Computed values

Formula	Space group	Theory	Remark	Mixing enthalpy with respect to C2/m InAlS2 and C2/m InAlSe2 [meV atom⁻¹]
In2Al2SeS3	Cm	DFT-HSE06	doubtful: it includes the strain energy of another functional's geometry	5.127